Simulation summary

Formula  Symmetry  System  Functional  Remark  Result
Cu₅In  C2/m  -  rev-vdW-DF2  -  density of states N(E) averaged over approximately E_F ± 0.2 eV 0.312 states/eV per atom
In4Ga2Sb5As  P3m1  -  HSE06 hybrid DFT  doubtful: it includes the strain energy of another functional's geometry  heat of formation -0.2 eV atom⁻¹
AlGa₃Sb₄  P4̄3m  -  PET-OMat-S (machine-learned potential)  -  mixing energy relative to GaSb and AlSb in the F4̄3m structure 1.262 meV atom⁻¹
Cd2MnI5Cl  Cm  +3% uniaxial strain along [100], other dimensions held  rVV10  -  net spin moment 0.6 μB/atom